Computed values

At the harmonic transition-state theory on RPBE//rev-vdW-DF2 level, the reaction C6H6* → CHCHCHCHCHCH* on Rh(111) shows a log10 of the rate constant of the forward reaction in s⁻¹ at 200 °C of -1.9, a log10 of the rate constant of the forward reaction in s⁻¹ at 300 °C of 0.8, a log10 of the rate constant of the forward reaction in s⁻¹ at 400 °C of 2.7, a log10 of the reverse rate coefficient in s⁻¹ at 300 °C of 7.6 and a log10 of the reactive uptake coefficient per gas-surface collision at T = 300 °C of -11.4.

At the HSE06 on r²SCAN+rVV10 geometries level, ZrO2 (polar orthorhombic Pca2₁) doped with Fe on 12.5% of the cation sublattice and charge-balanced by vacancies on 3.12% of O sites (stress-free, one quasi-random Zr28Fe4O62 cell, uniform polarization reversal with oxygen crossing the cation planes, through Pbcm) (remark: includes an atom's hop to another site; an electronic state is unsure) shows a calculated energy gap (at the transition state) of 3.57 eV.

According to r²SCAN+rVV10, the reaction [CH2O3S]H* + RuO4 → [CH2O3S]ORuO2(OH)* at a full inhibitor layer of methanesulfonic acid (bound by MeSO3H + NH2* → CH3SO3* + NH3; 3.4 per nm²) on amorphous Si3N4 surface with 4.3 NH2 nm⁻² and 4.3 NH nm⁻² (1.16 nm² cell) (remark: not checked against measurements; an unconfirmed saddle; its edge-sharing tetrahedra may be unusually reactive; one patch of a glass that a learned potential made; the slab has a lower form) has a transition-state level, with the zero of energy at the separated reactants of 1.14 eV and a surface reaction barrier starting from the adsorbed state of 1.78 eV.

At the r²SCAN molecular dynamics level, one impact of a neutral 50 eV Ar atom on clean Si(100) surface with the p(2×2) buckled-dimer reconstruction (incident at 75° from the normal, on a line that passes 0.90 Å from Si at the top and 1.96 Å from Si 0.7 Å below the top, slab at 0 K) (remark: one trajectory, not a mean) shows a maximum penetration depth of Ar below the topmost surface atom (negative if above it) of -1.25 Å, a nearest approach of the impinging particle to any silicon atom of 1.58 Å and an energy of the most energetic Si recoil in the target of 7.87 eV.

At the r²SCAN+rVV10 level, one CH4 molecule in porous organosilicate glass (SiCOH) with two methyl groups to three Si (modelled as Si27C18O45H54) (at one cell's bottleneck, centred 2.39 Å from the nearest atom of the undisturbed glass, closest contact H to O 2.29 Å) (remark: the glass is a bond-switching model; a lower path may be missing; the top is approximate, as no saddle converged) shows a hop distance over the barrier of 3.7 Å, a maximum displacement of any glass atom between the initial and final states of the hop of 0.3 Å, an energy barrier for that single jump from its higher-energy side at coarser settings of 0.07 eV and an Em of that single hop from its lower-energy site (coarser settings) of 0.08 eV.

At the rev-vdW-DF2 level, the reaction vtms* → Si(CH3)2(CHCH2)* + CH3* on Al-terminated θ-CuAl2(001) (vtms: vinyltrimethylsilane, SiC5H12) (remark: not checked against measurements) shows a reaction energy with each species adsorbed separately of 0.14 eV.

At the one-shot HSE06 on r²SCAN+rVV10 orbitals and geometries level, a free-standing (100) film of 8 cation layers cut from tetragonal (P42/nmc) HfO2 (indexed on a 3.6 × 3.6 × 5.2 Å cell, with 3 × (O added as a peroxide) on each face per 37 Å² cell) (remark: not checked against measurements; it may have no barrier to the lower form; rough, as the bare film leaves this phase; only metastable) shows an E_ads per O bound as peroxide (vs. bare film + O2, negative if favorable) of 0.885 eV.

At the optB88-vdW//rev-vdW-DF2 level, Mo(PhMe) adsorbed on Mo(110) (remark: the same calculation in rev-vdW-DF2 missed its lab check) shows a ΔEf (vs. Mo(s), CH4(g), H2(g)) of 5.51 eV.

According to HSE06 on r²SCAN geometries, an O atom (bonded to 2 Ga and 1 Zn at 1.79 to 1.98 Å) in underdense amorphous InGaZnO4 of density 5.53 g/cm³ (defect-free, quenched sample 8) (remark: such values missed their lab check; a learned potential made the glass; the sign means little, as η is near 1) has a ¹⁷O quadrupole coupling constant (C_Q) of -4.37 MHz.

At the RPBE//PBE0-D3(BJ) level, the gas-phase reaction HMe-amd → CH3NHC(CH3)N + CH3 (HMe-amd: N,N'-dimethylacetamidine) shows a ΔrH(298 K) of 283.6 kJ/mol.

According to BEEF-vdW on rescaled rev-vdW-DF2 geometries, N in place of one Cu atom 5.4 Å below the Cu(100) surface (N relaxes off the site) (remark: the same calculation in rev-vdW-DF2 missed its lab check on pure metals) has a substitutional impurity formation energy (μ_N set by gaseous NH3 minus 3/2 H2, μ_Cu by bulk solid Cu) of 3.57 eV.

At the r²SCAN+rVV10//rev-vdW-DF2 level, adsorbed SiBr4 on the silicon-terminated (210) surface of TiSi (indexed with b < c < a) (remark: the same calculation in rev-vdW-DF2 missed its lab check) shows an adsorption energy, with more negative values meaning stronger binding of -0.76 eV and an E_f [HBr(g)/SiH4(g)/H2(g) reference] of -3.89 eV.

At the transition-state theory on r²SCAN+rVV10 level, the reaction PH3(g) → PH2* + H* (dissociative adsorption) at the two atoms of one dimer (bare Si and bare Si) on clean Si(001)-2×1, with one Ge atom just under the site (2.36 nm² cell) (remark: this method missed its lab check on barriers) shows a log10 of the reaction rate per free site in s⁻¹ from the gas at 1 Torr and 1000 °C of 4.7, a log10 k (s⁻¹) for barrier crossing from the adsorbed state, 400 °C of 7.8, a log10 k (s⁻¹) for barrier crossing from the adsorbed state, 600 °C of 8.9, a log10 k (s⁻¹) for barrier crossing from the adsorbed state, 800 °C of 9.6 and a log10 k (s⁻¹) for barrier crossing from the adsorbed state, 1000 °C of 10.1.

According to optB86b-vdW on r²SCAN geometries, Cu migration by the interstitial mechanism in Nb2N (P-31m) (remark: not checked against measurements) has an activation energy for migration within the (001) plane of 1.38 eV, an upper limit on the migration energy for diffusion in all three dimensions of 2.82 eV and a dissolution energy of Cu at the rate-limiting saddle point (reference: bulk copper) of 5.33 eV.

According to rev-vdW-DF2//r²SCAN+rVV10, the etch step (*O)3Si(CF3) + HCl(g) → (*O)2SiCl(CF3) + *OH (HCl breaking the Si-O back bond) on hydroxylated α-cristobalite SiO2(101) (4.9 OH/nm², single silanols) (1.63 nm² cell) (remark: not checked against measurements) has an adsorption energy ΔE_ads of the unreacted species (more negative = more strongly bound) of -0.37 eV, a reaction energy from separated reactants to product of 0.30 eV and a reaction energy from separated reactants to product at the most favorable site found of 0.09 eV.

According to r²SCAN, Sr-doped, O-deficient tetragonal HfO2 (P42/nmc) with Sr on 3.12% of cation sites and compensating vacancies on 1.56% of O sites (clamped to the polar phase's (111) plane at -3% biaxial strain, in its own lowest orientation, one quasi-random Hf31SrO63 cell) (remark: the same calculation in r2SCAN+rVV10 missed its lab check; the tetragonal cell is distorted, and is tetragonal only on average) has a total energy difference with respect to the Pca2_1 ferroelectric film of -0.6 meV per formula unit.